Computed values

Y3AsTe2 (P-3m1) by hybrid DFT (HSE06) => calculated fundamental gap including spin–orbit effects 0.00 eV
Sr3ScHf2As6 (C2/m) by r²SCAN+rVV10 => calculated fundamental gap including spin–orbit effects 0.00 eV
Ti5Pt6Al (Cmmm) by DFT (r2SCAN) => calculated fundamental gap including spin–orbit effects 0.00 eV
ordered Ta0.5Nb1.5InC (P3m1) by DFT (r2SCAN) => calculated fundamental gap including spin–orbit effects 0.00 eV